Computed values

Crystal	Symmetry	System	Functional	Remark	Result
Ge(100)-(2×1), with one SH and one H on each dimer, and every SH on the same side of the row	-	reaction S-H* + InMe3 → S-InMe2* + CH4 (first ligand exchange), 1.28 nm² cell	transition-state theory on RPBE//r²SCAN+rVV10	r2SCAN+rVV10 missed its lab check on barriers	log10 of the gas-surface reaction rate in s⁻¹ per free site at a reactant gas pressure of 1 Torr and 100 °C -11.2; log10 of the gas-surface reaction rate in s⁻¹ per free site at a reactant gas pressure of 1 Torr and 200 °C -9.0; log10 of the gas-surface reaction rate in s⁻¹ per free site at a reactant gas pressure of 1 Torr and 300 °C -7.5; log10 of the gas-surface reaction rate in s⁻¹ per free site at a reactant gas pressure of 1 Torr and 400 °C -6.4
Hf segregated to the coincidence interface between Ru(0001) and O-terminated alpha-quartz SiO2(0001)	-	one impurity atom per 0.82 nm², near-coincidence match of 13:4 surface cells, in-plane rotation 13.9°, misfit accommodated by straining SiO2 -0.9% and -0.9%	RPBE	the same calculation in r2SCAN missed its lab check; an idealized interface, with no sites tried inside the SiO2; the fracture surfaces are metastable; the bare oxygen-rich face may have a lower form	effect of solute on work of separation, per solute atom, Rice-Wang (positive = cohesion-enhancing, negative = embrittling), Ru-side fracture surface carrying the solute 2.40 eV
Ru	P6_3/mmc	pair of substitutional Al and P atoms on the Ru sublattice, supercell of 96 sites, pair distance 2.90 Å, ideal sites 2.65 Å apart, 2 shared host neighbours	PBEsol on rescaled r²SCAN geometries	the same calculation in r2SCAN missed its lab check on indium's pairs in Cu and Ag; the interaction reaches far, so further shells and periodic images may matter	binding energy of the complex (positive if association is favoured) 0.143 eV
clean Ni(111) single-crystal surface	-	ordered monolayer of the thiol C11H25NS (R-SH → RS* + ½ H2, R = 11-aminoundecyl), surface density 3.85 molecules per nm², 1 in each cell	r²SCAN+rVV10 on rev-vdW-DF2 geometries	not checked against measurements; uncertain by about 0.2 μB	m_spin(coated FM slab) − m_spin(uncoated FM slab) -0.2 μB per molecule
hydroxylated monoclinic HfO2(-111), with 2.3 terminal OH and 2.3 bridging OH per nm²	-	C atom (in C10H24N3W; bonded to N and 3 C; C-N 1.50 Å, C-C 1.53 to 1.54 Å) of the adsorbed product of the step O-H* + W(NtBu)2(NMe2)2 → O-W(NtBu)2(NMe2)* + HNMe2, coverage 0.76 per nm²	r²SCAN on r²SCAN+rVV10 geometries	the product may have lower forms	C Bader charge (ground state) 0.39 e; Bader charge on core-ionised C, counting the hole's positive charge -0.69 e; change in adsorbate Bader electron population from the ground state to the core-hole state (overestimates electron transfer) 0.18
zinc-blende GaP	F-43m	substitutional Ta impurity at the Ga site (Ta_Ga), lowest-energy structure taken separately for each charge	hybrid DFT (HSE06)	the spin is unsure; not checked against measurements	formation enthalpy change ΔHf of the defect (q = -1, EF = E_VBM) at -1.5% hydrostatic volumetric strain 49 meV; formation enthalpy change ΔHf of the defect (q = -1, EF = E_VBM) at +1.5% hydrostatic volumetric strain -48 meV; ΔEf at -2% biaxial strain in the (001) plane, lowest-energy defect orientation, q = -1, EF = E_VBM -84 meV; formation energy at -1% strain under [110] uniaxial stress relative to the unstrained crystal, charge state -1, energetically most favourable orientation, Fermi level at the valence band maximum -59 meV; formation energy at +1% strain under [110] uniaxial stress relative to the unstrained crystal, charge state -1, energetically most favourable orientation, Fermi level at the valence band maximum -70 meV
W(110) with half a monolayer of O adsorbed at three-fold hollows in a (2×1) pattern	-	Ru atom (in O2Ru; bonded to 2 O, and to 3 W of the surface) of reacted RuO4 (split into O2Ru (on W) and 2 × O (on W)), adsorbed at a surface density of 0.88 × 10¹⁴ per cm²	RPBE ΔSCF on r²SCAN+rVV10 geometries	its lab check passed, but had no case like this; its calibration, in a metal, may not carry over; other products may be lower; less sure for a transition metal in a compound	Ru 3d5/2 core-level binding energy (CLBE, Fermi-level reference, aligned to one measured peak) 279.12 eV
S adatom on Ag(100)	-	-	r²SCAN+rVV10	-	adatom–Ag bond length (shortest) at the lowest-barrier diffusion transition state 2.36 Å; adatom z coordinate at the saddle point of the easiest hop, with the clean surface's topmost atom at z = 0 1.76 Å; Bader charge at the transition state for the most favourable hop -0.63 e; magnitude of the Hirshfeld atomic spin population N↑ − N↓ of the adatom at the easiest hop's saddle point 0.00 μB
α-cristobalite SiO2(101) slab bearing 4.9 single silanols (≡Si-OH) per square nanometer of surface	-	band of the antisymmetric deformation of CH3 bonded to Si (6 modes per cell) at the reacting site before the step O-SiMe3* + SiCl4 → O-SiCl3* + SiMe3Cl (earlier: SiMe3(NMe2) binds at O-H and loses NMe2 as HNMe2), 1.6 nm² supercell	DFT (PBEsol)	not checked against measurements	out-of-plane IR intensity per cell 11 km/mol
previously adsorbate-free (110) face of rutile-structure SnO2 in which 2 fluorine atoms take the place of each of 2.3 oxygen atoms per nm²	-	reaction O(surface) + 2 HF(g) → 2 F(surface) + H2O(g), surface unit cell of 1.29 nm²	HSE06//r²SCAN+rVV10	not checked against measurements; sensitive to the slab's thickness	average reaction energy from zero to this coverage -1.87 eV; coverage-averaged reaction energy, 1.6 nm⁻² → this coverage -1.68 eV
P substituting for Ru at the coincidence interface of RuAl(110) with Ta-terminated WC-type TaN(0001)	-	substituting for Ru 3.4 Å from the interface plane, one solute atom per 1.51 nm², matched at 6:10 surface cells, rotated by 24.7°, TaN strained by 1.6% and -0.5%	DFT (r2SCAN)	not checked against measurements; an idealized interface, with no sites tried inside the TaN; a lower, rearranged form isn't counted	impurity segregation energy with respect to a substitutional lattice site in bulk RuAl (negative if bound) -0.19 eV
reaction of adsorbed CH3OH with adsorbed Cl to give adsorbed CH3O and adsorbed HCl on Mo(321) pre-covered with 7.2 Cl atoms per nm²	-	1.11 nm² surface supercell	harmonic transition-state theory on RPBE//rev-vdW-DF2	the barrier may be too high, as the path starts above the reactants' lowest state	log10 of the forward rate constant in site⁻¹ s⁻¹ at 200 °C and unit coverages 0.6; log10 of the forward rate constant in site⁻¹ s⁻¹ at 300 °C and unit coverages 2.7; log10 of the forward rate constant in site⁻¹ s⁻¹ at 400 °C and unit coverages 4.1; log10 kb (s⁻¹ per site, unit coverages) at 300 °C 5.4
a free-standing (111) film of 6 cation layers cut from polar orthorhombic (Pca21) HfO2	-	polar axis c, 1×2 cell, with 2 × (OH⁻ added on the positive face and H⁺ added on the negative face), doped with 2 Y for Hf and 1 O vacancy per 90 Å² cell, dopants in the outermost cation layer at the polarization's negative face	r²SCAN on r²SCAN+rVV10 geometries	not checked against measurements	E_sol (from bixbyite Y2O3, releasing m-HfO2) -0.690 eV per Y
rhombohedral LaAlO3	R-3c	Ti on Al's site	DD-RSH-CAM	-	r_min(Ti–O), charge state q = +1 1.92 Å; off-centre displacement of the Ti atom at charge +1 0.00 Å; r_min(Ti–O), charge state q = 0 1.98 Å; off-centre displacement of the Ti atom at charge 0 0.00 Å; r_min(Ti–O), charge state q = -1 2.04 Å; off-centre displacement of the Ti atom at charge -1 0.00 Å
c-Si	-	N at an interstitial site (N_i), charge state -1, free-carrier scattering neglected, defect concentration 1 × 10²⁰ cm⁻³	r²SCAN + T-matrix and Boltzmann transport	this method missed its lab check on dopants that give free carriers; rough, as an atom is too loosely held to be harmonic; its structure depends on the supercell's size	reduction in lattice thermal conductivity at 300 K 39 %; thermal resistivity increment ΔW (300 K) 3.9 m K/kW
surface-hydroxylated anatase TiO2(001) (4.7 OH_t/nm²)	-	N atom (in C6H16N2Ti; bonded to 2 C and Ti; one of 2 alike) of the adsorbed product of the step O-H* + O-Ti(NEtMe)3* → (O)2Ti(NEtMe)2* + HNEtMe (earlier: Ti(NEtMe)4 binds at O-H and loses NEtMe as HNEtMe), adsorbed at a surface density of 0.78 × 10¹⁴ per cm²	r²SCAN ΔSCF on r²SCAN+rVV10 geometries	its lab check passed, but had no case like this; the real surface's full reconstruction is left out; the product may have lower forms	N 1s core ionization energy (relative to the vacuum level of the surface with no adsorbate, calibrated using one experimental peak) 403.09 eV
EtSH adsorbed on AlN(10-10), with one NH2 on each top Al and one H on each top N	-	non-dissociative adsorption, θ = 1.08 nm⁻²	rev-vdW-DF2//r²SCAN+rVV10	not checked against measurements	adsorption energy (negative if bound) -0.41 eV
Ti_Si–H complex near the interface of HfO2/SiO2 on Si0.75Ge0.25(001) strained to Si	-	3.2 Å inside Si0.75Ge0.25 from interface 1, the top Si0.75Ge0.25 (001) surface capped by SiO2	hybrid DFT (HSE06)	one site in one model; not checked against measurements	H binding energy at fixed charge state q = -1 (free-atom reference, positive = bound) 2.22 eV; binding energy relative to an isolated H atom with the Fermi level at midgap of Si0.75Ge0.25 (positive = bound) 2.20 eV; H binding energy Eb (free-atom reference, positive if bound, EF at the Si0.75Ge0.25 CBM) 2.22 eV
free-standing α-Al2O3(0001) slab (corundum, R-3c) with 7 cation layers	-	indexed on a 4.8 × 4.8 × 13.0 Å cell, 2×2 cell, bare, doped with 2 N for O and 1 O vacancy per 78 Å² cell, dopants in the middle layers	one-shot HSE06 on r²SCAN+rVV10 orbitals and geometries	not checked against measurements	energy of solution of nitrogen from NH3, releasing H2O 4.467 eV per N
cubic Y2O3	Ia-3	F on O's site next to Hf on Y's site, charge -2, spin 1, on the Y site with 6 O at a mean 2.28 Å, about C1 symmetry, nucleus: Y with 6 O at 2.23 to 2.39 Å, 3.8 Å from the atom with the most spin	DD-PBE0 on HSE06 geometries	-	Voronoi spin population of the atom 0.140 electrons
4H-CSi	P6_3mc	substitutional Mg impurity at the Si site next to a substitutional O impurity at the C site (Mg_Si–O_C), 4H polytype, charge +1, spin 1/2, on the hexagonal site of C and the quasi-cubic site of Si, about C1 symmetry, nucleus: C with 3 Si at 1.85 to 1.86 Å and 1 Mg at 2.16 Å, with the most spin	r²SCAN on HSE06 geometries	-	Voronoi spin population of the atom 0.453 electrons
Hf(CH3O)(MeCp)2(CH3) adsorbed on Hf/N-terminated HfN(100)	-	-	rev-vdW-DF2	-	ΔZPE of adsorption -0.06 eV; total net Bader charge summed over the adsorbate atoms -0.84 e; change in work function due to adsorption of one adsorbate per 1.54 nm² -0.14 eV; highest harmonic wavenumber of the adsorbate 3128 cm^-1
In-Ga-Zn oxide (amorphous, 1:1:4 metal atomic ratio)	-	Ga atom (bonded to 4 O at 1.80 to 1.84 Å), defect-free, melt-quenched sample 5	HSE06 on r²SCAN geometries	such values missed their lab check; a learned potential made the glass	quadrupole interaction constant C_Q of the ⁷¹Ga nucleus -12.4 MHz
In-Ga-Zn oxide (amorphous, 3:1:2 metal atomic ratio)	-	Zn atom (with a share of the trapped electrons; neighbours O at 1.90, 2.08 and 2.35 Å; nearest metal Ga at 2.42 Å; 2.07 Å from the defect) at an O vacancy holding one H (charge -1; as H on metal; the missing O was bonded to 1 In, 1 Ga and 2 Zn; nearest metals Ga at 2.0 Å, Zn at 2.1 Å, Zn at 2.1 Å, In at 2.5 Å and Ga at 3.3 Å)	LAK on r²SCAN geometries	such values missed their lab check; a learned potential made the glass; it may ionize in a larger cell; metals trap two of the electrons, and in HSE06 such forms are almost never as stable as charge +1; the sign means little, as η is near 1	QCC C_Q for Zn-67 34.1 MHz; EFG asymmetry parameter η 0.92
wurtzite GaN	-	substitutional P impurity at the N site next to F at an interstitial site (P_N–F_i), charge -1, Cs symmetry, local vibrational mode: the 6th highest of 9, mostly of atoms other than the defect's F, in a phonon gap	DFT (r2SCAN)	its lab check passed, but had no case like this; the structure may be metastable in r2SCAN	vibrational frequency in the harmonic approximation 447 cm^-1
t-O2Zr	-	substitutional Y impurity at the Zr site (Y_Zr), optimal growth conditions for doping, Y at -8.47 eV and Zr at -8.96 eV on a chemical-potential scale where the pure elements are 0	r²SCAN with HSE06 band edges	not checked against measurements	E_f(q = +1, EF = E_VBM) 0.22 eV
AsGa	F-43m	Zn interstitial at the perfect screw dislocation, Burgers vector 1/2⟨110⟩, line along ⟨110⟩, core structure: glide set, reconstructed with a double period, one defect per 16.0 Å of line	DFT (r2SCAN)	-	nearest-neighbor distance of Zn at the dislocation core, charge state 0 2.38 Å; net atomic charge of Zn at the dislocation core from Löwdin population analysis, charge state 0 1.21 e; distance from the dislocation core center to the most stable site, q = 0 0.8 Å; Voronoi excess volume, before segregation, of its most favourable core site at charge 0 5.5 %
O vacancy with 2 added H atoms near the monoclinic HfO2(001)/amorphous SiO2 interface	-	d_int = 6.2 Å (in a-SiO2, from interface #1)	hybrid DFT (HSE06)	one site in one model; includes a wider rearrangement of the stack; the passivant doesn't stay bonded at the defect; an unsure charge correction; not checked against measurements	passivation reaction energy (negative if exothermic) exchanging atoms with H2 molecules (Fermi level at mid-gap of monoclinic HfO2) 0.36 eV
In-Ga-Zn oxide (amorphous, 2:3:1 metal atomic ratio)	-	O atom (of a hydroxyl; neighbours Ga at 1.85 Å (which has 4 O), Zn at 2.11 Å (5 O); H at 0.980 Å; 0.98 Å from the defect) at interstitial H (charge -1; as a hydroxyl; nearest metals Ga at 2.3 Å, Zn at 2.5 Å, Zn at 2.8 Å, Ga at 2.9 Å and In at 2.9 Å)	HSE06 ΔSCF on r²SCAN geometries	a learned potential made the glass; it may ionize in a larger cell; metals trap two of the electrons, and in HSE06 such forms are almost never as stable as charge +1; without the cell's charged background, about 0.2 eV higher per unit of positive charge	O 1s core-level binding energy shift relative to the O average in the defect-free film 1.20 eV
Hf silicate Hf-O scission by HF2⁻ (HfF3-OSi(OH)3 cluster, aqueous phase)	-	with 3 extra explicit water molecules and 1 M etchant, route where the new group first attaches to the metal	ωB97M-V/SMD//B3LYP-D4	this method missed its lab check; includes the metal's uptake of water; the metal may hold too few waters; forms with a further bridge, which can be much lower, were left out	relative Gibbs energy of TS2 (Hf-F formation and H transfer, 25 °C, separated reactants = 0) -80.9 kJ/mol; second-intermediate free energy referenced to the free reactants (bond not yet broken, entering group other than water bonded to the metal, 25 °C) -125.1 kJ/mol; ΔG of INT3 vs. separated reactants (bond intact, new ligand other than H2O on the metal, 25 °C) -134.6 kJ/mol
CuAu-I ordered As2GaIn	-	In-on-As antisite defect (In_As), In and Ga in alternate (001) planes (the real alloy is mostly random), charge +2, atom: As with 2 Ga at 2.50 to 2.51 Å and 2 In at 2.62 to 2.69 Å, 4.1 Å from the defect	DFT (r2SCAN)	the ground state's spin is unsure	net Bader charge on As in the ground state -0.66 e; change in As Bader charge relative to the perfect crystal 0.03 e
SiTi	Pnma	Os hopping between interstitial positions, a > c > b	DFT (r2SCAN)	-	Q_Bader(Os), lowest-energy state -1.97 e; magnetic moment of Os in the lowest-energy state 0 μB; defect-induced volume change upon relaxation, lowest-energy state 25.2 Å3; shortest Os–Si interatomic distance in the most stable configuration 2.32 Å; shortest Os–Ti interatomic distance in the most stable configuration 2.38 Å